Calculated properties

bare Mo(110) versus amorphous SiO2 with 4.1 OH per nm², initial uptake of MoOF4 after the inhibitor (dimethylamino)trimethylsilane (100 Pa; a layer with a one-molecule gap in each cell wherever it stays), precursor at 10 Pa
functional: transition-state theory on rev-vdW-DF2//r2SCAN+rVV10 (no better than guessing on published processes)
remark: this method missed its lab check on sticking probabilities; first steps on ideal surfaces, not a film's selectivity; one patch of a glass that a learned potential made; the slab has a lower form; this approach missed its lab check on selectivity; uptake on Mo(110) may be too high
orders of magnitude by which uptake on Mo(110) is faster than on SiO2 at 250 °C: 7.2